formula, symmetry, case, method, remark, step formation energy per period [meV], step formation energy per length [meV/Å]
platinum, Fm-3m, "close-packed A-step edge (square microfacet) on the (111) face, non-reconstructed (335) vicinal slab, 1 ML step height, 8.8 Å terrace width", LDA on rescaled PBEsol geometries, the same calculation in r2SCAN+rVV10 missed its lab check, 406, 147.3